DFT results

## CdHgSeTe [R3m], under biaxial strain of +3% in the (0001) plane
PET-MAD-S 1.6 (machine-learned potential) results
strain energy per atom: 12.48 meV/atom
mean in-plane stress σ_∥ (positive = tensile): 2.080 GPa

## berthierite (FeSb2S4) [Pnma], -2.4% axial strain in the [100] direction
r2SCAN results
remark: doubtful
strain energy per atom: 2.441 meV/atom
uniaxial normal stress (compression negative): -1.626 GPa

## CsTiICl2 [P4/mmm], -2.25% uniaxial strain along [100], other dimensions held
PET-OMat-S (machine-learned potential) results
strain energy per atom: 2.323 meV/atom
uniaxial normal stress (compression negative): -1.112 GPa

## Fe4Co3Pd [Im-3m], under +3.6% shear between [001] and [110]
EAM (force field) results
strain energy per atom: 5.693 meV/atom
σ_shear: 4.295 GPa

## ordered Sn1.5Ge0.5C [P3m1], under biaxial strain of -3.6% in the (0001) plane
PET-MAD-S 1.6 (machine-learned potential) results
strain energy per atom: 28.45 meV/atom
mean in-plane stress σ_∥ (positive = tensile): -6.391 GPa

## Mg6ZnO7 [R-3m], under biaxial strain of -0.75% in the (10-10) plane
PET-MAD-S 1.6 (machine-learned potential) results
strain energy per atom: 1.258 meV/atom
mean in-plane stress σ_∥ (positive = tensile): -2.924 GPa

## CaTiCo10 [P6/mmm], under biaxial strain of -4.5% in the (0001) plane
PET-OMat-S (machine-learned potential) results
strain energy per atom: 46.49 meV/atom
mean in-plane stress σ_∥ (positive = tensile): -14.01 GPa

## ordered PbSe0.5Te0.5 [P4/mmm], +1.5% axial strain in the [110] direction
GFN1-xTB (tight binding) results
strain energy per atom: 5.686 meV/atom
uniaxial normal stress (compression negative): 4.149 GPa

## HfSnO4 [P-3m1], biaxially strained by +2% in the (0001) plane, cell otherwise fixed
PBE+D3(BJ) results
strain energy per atom: 12.90 meV/atom
mean in-plane stress σ_∥ (positive = tensile): 7.546 GPa

## Sn4S5Se2Te [Cm], under biaxial strain of +2.25% in the (001) plane
PET-MAD-S 1.6 (machine-learned potential) results
strain energy per atom: 7.393 meV/atom
mean in-plane stress σ_∥ (positive = tensile): 1.955 GPa

## IrCoSi2 [P21], +2% axial strain in the [100] direction
PBE results
strain energy per atom: 2.377 meV/atom
uniaxial normal stress (compression negative): 3.237 GPa

## AgZn2InSe4 [Pm], under biaxial strain of -1.2% in the (001) plane
LDA results
strain energy per atom: 2.162 meV/atom
mean in-plane stress σ_∥ (positive = tensile): -1.146 GPa